Simulation summary

Formula	Symmetry	System	Theory	Result	experiment
Zn3SbAs	Cmme, #67	P = 1.5 GPa	PBEsol	density of states within about 0.2 eV of the Fermi level 0.183 states/eV per atom	-
SnReSe4	P-6m2	+0.8% biaxial strain in the (0001) plane	PBE	density of states within about 0.2 eV of the Fermi level 0.516 states/eV per atom	-
HfVS4	-	isolated sheet	LDA	density of states within about 0.2 eV of the Fermi level 0.552 states/eV per atom; spin polarisation near the Fermi level 78.73 %; largest spin moment on one atom 0.906 μB	-
ZrWSi2	P-6m2, #187	-	WC	density of states within about 0.2 eV of the Fermi level 0.775 states/eV per atom; mean Fermi velocity 3.957 10⁵ m/s	-
PtCu2	I4/mmm, #139	-	WC	density of states within about 0.2 eV of the Fermi level 0.389 states/eV per atom; mean Fermi velocity 7.626 10⁵ m/s	-
Mo2Re2ZnAl	Cm, #8	+3.6% biaxial strain in (100), no Poisson relaxation	revPBE	density of states within about 0.2 eV of the Fermi level 0.580 states/eV per atom	-
MnCo6Pt	P4/mmm, #123	ε_biax = +0.75% in the (100) plane	PBEsol	density of states within about 0.2 eV of the Fermi level 1.612 states/eV per atom; spin polarisation near the Fermi level -18.23 %; largest spin moment on one atom 1.566 μB; energy relative to the unstrained cell 0.854 meV/atom; mean in-plane stress, positive in tension 2.028 GPa	-
La6ZnInC2	P4/mmm, #123	-	PBEsol	density of states within about 0.2 eV of the Fermi level 1.017 states/eV per atom	-
InNaO	P4/mmm, #123	ε_biax = -2.4% in the (001) plane	PBEsol	density of states within about 0.2 eV of the Fermi level 0.215 states/eV per atom; mean Fermi velocity 5.803 10⁵ m/s; energy relative to the unstrained cell 6.509 meV/atom; mean in-plane stress, positive in tension -2.729 GPa	-
ordered Sn0.25Si0.25Ge0.5	R3m, #160	-	r2SCAN	density of states within about 0.2 eV of the Fermi level 0.020 states/eV per atom	-
C49 hafnium disilicide	-	-	r2SCAN	density of states within about 0.2 eV of the Fermi level 0.219 states/eV per atom	-
β′-AgZn	Pm-3m	-2% biaxial strain in the (001) plane	r2SCAN	density of states within about 0.2 eV of the Fermi level 0.232 states/eV per atom; mean Fermi velocity 14.76 10⁵ m/s; mean in-plane stress, positive in tension -1.555 GPa	-
K2Cd3Ga3	R3m, #160	-	r2SCAN	density of states within about 0.2 eV of the Fermi level 0.338 states/eV per atom	-
TiNiSi4	R-3m, #166	-0.5% uniaxial strain parallel to [11-20]	PBE	density of states within about 0.2 eV of the Fermi level 0.342 states/eV per atom	-
ordered Sn0.2Si0.3Ge0.5	R3m, #160	-2.25% biaxial strain in (11-20), no Poisson relaxation	PBE	density of states within about 0.2 eV of the Fermi level 0.064 states/eV per atom; energy relative to the unstrained cell 12.65 meV/atom; mean in-plane stress, positive in tension -3.610 GPa	-
NbWSe4	-	isolated sheet, in-plane ε_xx = ε_yy = +1.5%	vdW-DF	density of states within about 0.2 eV of the Fermi level 0.537 states/eV per atom	-
IrO2	P42/mnm	+0.5% biaxial strain in the (110) plane	LDA	density of states within about 0.2 eV of the Fermi level 0.501 states/eV per atom	-
NbW2CN2	Cm, #8	ε_biax = +1.5% in the (001) plane	r2SCAN	density of states within about 0.2 eV of the Fermi level 0.286 states/eV per atom	-
W2MoGe2Si4	Cm, #8	-1.5% uniaxial strain parallel to [010]	rev-vdW-DF2	density of states within about 0.2 eV of the Fermi level 0.150 states/eV per atom	-
IrS2	Pnnm	-	PBE	density of states within about 0.2 eV of the Fermi level 0.794 states/eV per atom	-
ReSSe	P63mc	at 4 GPa	LDA	density of states within about 0.2 eV of the Fermi level 0.705 states/eV per atom	-
SiSn	I-4m2	-	LDA	density of states within about 0.2 eV of the Fermi level 0.393 states/eV per atom; mean Fermi velocity 12.62 10⁵ m/s	-
NiAgSn8	C222	-	RPBE	density of states within about 0.2 eV of the Fermi level 0.396 states/eV per atom	-
SnPI	P3m1, #156	-	vdW-DF2	density of states within about 0.2 eV of the Fermi level 0.245 states/eV per atom; mean Fermi velocity 2.898 10⁵ m/s	-
ZrMoN2	P-6m2, #187	ε_biax = +2% in the (10-10) plane	r2SCAN+rVV10	density of states within about 0.2 eV of the Fermi level 0.289 states/eV per atom	-
AlB2-type titanium diboride	P6/mmm, #191	ε_biax = -3% in the (11-20) plane	RPBE	density of states within about 0.2 eV of the Fermi level 0.119 states/eV per atom; energy relative to the unstrained cell 32.15 meV/atom; mean in-plane stress, positive in tension -20.84 GPa	-
C15 NbCo2	Fd-3m	-	LDA (VWN)	density of states within about 0.2 eV of the Fermi level 1.626 states/eV per atom; largest spin moment on one atom 0.000 μB	-
alpha-tantalum	-	P = 1.5 GPa	PBEsol	density of states within about 0.2 eV of the Fermi level 1.296 states/eV per atom; mean Fermi velocity 6.171 10⁵ m/s; melting point 3039 K	Ta (Im-3m) at ambient pressure: melting point = 3269 K (commercially pure)
ordered W0.25Mo0.75C	Pmm2, #25	ε_biax = +0.8% in the (001) plane	PBE	density of states within about 0.2 eV of the Fermi level 0.205 states/eV per atom; energy relative to the unstrained cell 3.228 meV/atom; mean in-plane stress, positive in tension 6.198 GPa	-
HCoSe2	Cmcm, #63	P = 5 GPa	r2SCAN	density of states within about 0.2 eV of the Fermi level 0.298 states/eV per atom	-
FeNiSbI	P3m1, #156	-	PBEsol	density of states within about 0.2 eV of the Fermi level 1.008 states/eV per atom; mean Fermi velocity 2.275 10⁵ m/s; spin polarisation near the Fermi level -34.33 %; largest spin moment on one atom 1.082 μB	-
CaZrSn2Si2	Imm2, #44	-	TPSS	density of states within about 0.2 eV of the Fermi level 0.527 states/eV per atom	-